DFT results

PBEsol run on Ge5Se6Sn (No. 6) finished: E_f = -0.3 eV/atom
rSCAN run on Au3Bi2 (No. 164) (remark: doubtful: it includes the strain energy of another functional's geometry) finished: E_f = 0.1 eV/atom